The (110) surface of Nb6CP2 (C2/m) (9.5 Å film) was studied in HSE06 hybrid DFT, where its work function φ equals 3.64 eV. Nb5In(110) surface (P4/mmm, no. 123) (7.2 Å thick film) was studied in DFT (PBEsol), where its work function φ equals 4.65 eV. Within r2SCAN meta-GGA, the (001) surface of HfTi4C2N3 (C2/m) (19.3 Å film) is found to have a work function φ of 3.72 eV. AuIn(10-10) surface (P6_3/mmc, no. 194) (3.7 Å thick film) was studied in DFT (PBEsol), where its work function φ equals 4.07 eV. ZrTa2(10-10) surface (P6_3/mmc, no. 194) (14.4 Å thick film) was studied in r2SCAN meta-GGA, where its work function φ equals 3.85 eV. A nanosheet of beta-H2CoO2 (number of layers: 3) was studied in r²SCAN+rVV10, where its work function φ equals 1.84 eV. The (001) surface of Lu5Ir2 (C2/c) (10.4 Å film) was studied in DFT (PBEsol), where its work function φ equals 3.42 eV. Within DFT (PBEsol), Fe2Co2Ni(100) surface (I4mm, no. 107) (4.9 Å thick film) is found to have a work function φ of 4.48 eV. Within DFT (PBEsol), FeCoSi(10-10) surface (P-62m, no. 189) (20.3 Å thick film) is found to have a work function φ of 4.66 eV. CaRh2GeP(100) surface (I4mm, no. 107) (8.0 Å thick film) was studied in rVV10, where its work function φ equals 4.21 eV. Within DFT (PBEsol), Ba2Cu3O5(010) surface (Immm, no. 71) (3.9 Å thick film) is found to have a work function φ of 2.88 eV. Within r2SCAN meta-GGA, NbNi3(0001) surface (R-3m, no. 166) (19.2 Å thick film) is found to have a work function φ of 4.93 eV. Heusler TiPd2In(110) surface (4.5 Å thick film) was studied in HISS+SOC, where its work function φ equals 4.24 eV. Within DFT (PBEsol), TiVGe(001) surface (I4/mmm, no. 139) (13.8 Å thick film) is found to have a work function φ of 3.56 eV. Pt5Cu(110) surface (C2/m, no. 12) (8.0 Å thick film) was studied in HSE06 hybrid DFT, where its work function φ equals 5.24 eV. Within HSE06 hybrid DFT, BaLaTe2(10-10) surface (R-3m, no. 166) (6.7 Å thick film) is found to have a work function φ of 2.94 eV. Within HSE06 hybrid DFT, Sc2IrO6(001) surface (P4_2/mnm, no. 136) (4.7 Å thick film) is found to have a work function φ of 3.78 eV. The (11-20) surface of Ti4BiN2S (P-6m2) (6.4 Å film) was studied in WC, where its work function φ equals 3.52 eV. Within r2SCAN meta-GGA, a (100) film of SrFeCoSi2 (about 12 Å thick, with Eu for the outermost Sr) (remark: doubtful) is found to have a work function φ of 4.14 eV. Within HSEsol, γ′-trinickel aluminide(311) surface (Pm-3m, no. 221) (5.3 Å thick film) (remark: doubtful) is found to have a work function φ of 4.39 eV. Within r2SCAN meta-GGA, Ba6Mg5Ag(010) surface (Cmmm, no. 65) (9.0 Å thick film) is found to have a work function φ of 2.65 eV. Within r2SCAN meta-GGA, La2IrPd(110) surface (P4/mmm, no. 123) (7.6 Å thick film) is found to have a work function φ of 2.94 eV. Pt3Pd2Zn4(11-20) surface (P-3m1, no. 164) (6.4 Å thick film) was studied in DFT (PBEsol), where its work function φ equals 5.06 eV. V2WCr3(100) surface (Cmmm, no. 65) (8.3 Å thick film) was studied in HSEsol, where its work function φ equals 4.95 eV. Ti3NbRu4(110) surface (P4/mmm, no. 123) (6.5 Å thick film) was studied in r²SCAN+rVV10, where its work function φ equals 4.67 eV. Within r²SCAN+SOC, the (010) surface of Ru3GaAl2 (Cmmm) (6.3 Å film) is found to have a work function φ of 4.81 eV. Within DFT-LDA, URu2Si2(100) surface (I4/mmm, no. 139) (6.2 Å thick film) (remark: not the ground state) is found to have a work function φ of 4.51 eV. Within rev-vdW-DF2, YNiAl3(010) surface (Pnma, no. 62) (4.0 Å thick film) is found to have a work function φ of 3.97 eV. Within DFT (PBEsol), Ti6Bi2N(0001) surface (P-3m1, no. 164) (9.6 Å thick film) is found to have a work function φ of 4.00 eV. The (101) surface of Nb5Ir4Pd (P4/mmm) (8.4 Å film) was studied in DFT (PBEsol), where its work function φ equals 4.24 eV. Within r2SCAN meta-GGA, a (100)-oriented film of SrAu5Zn (~11 Å thick) is found to have a work function φ of 4.53 eV. IrAg2Zn8(010) surface (Immm, no. 71) (10.1 Å thick film) was studied in HSE06 hybrid DFT, where its work function φ equals 4.37 eV.